Simulation summary

[PBEsol] K2Mg2CuAgSe4 (space group P-1, #2) (remark: doubtful: the cell and its end members may not have kept one structure): mixing enthalpy with respect to P2/c KMgCuSe2 and P2/c KMgAgSe2 = -0.744 meV/atom
[PBEsol] MnAu5Al (space group P4/mmm, #123), cobalt replacing manganese, 1 in 4: ΔE_sub = 1.0 eV
[r²SCAN] TiMoCN (space group P3, #143), neutral carbon-site vacancy, 36-atom cell: average nearest-neighbor outward relaxation at the defect site = -0.014 Å, maximum change in position of a host atom = 0.263 Å
[HSE06] YAl (space group Pm-3m, #221): cell volume per atom = 23 Å^3/atom
[PBEsol] In6As5P (space group P31m, #157): polycrystalline shear modulus in the Voigt-Reuss-Hill approximation = 26.12 GPa, Hill Young's modulus EH = 67.97 GPa, highest Γ-point phonon frequency of the simulation cell = 304.1 cm-1, mixing enthalpy with respect to P63mc InP and P63mc InAs = 1.795 meV/atom, VRH Poisson's ratio = 0.301, empirical-model Hv = 3.945 GPa
[MACE-MPA-0+D3(BJ) (machine-learned potential)] Sb2Te5 (space group C2/m, #12) (remark: doubtful: it relaxed to a cell whose proportions differ from the given one's by over 8%): cell volume per atom = 33 Å^3/atom
[PBEsol] Sn4S4Se3Te (space group Cm, #8), indium replacing tin (site 3 of 3), 1 in 8: ΔE_sub = 0.2 eV
[HSE06] Cd2Zn5S5Se2 (space group R3m): computed max. energy gap near EF = 2.413 eV, computed energy gap between occupied and unoccupied states = 2.413 eV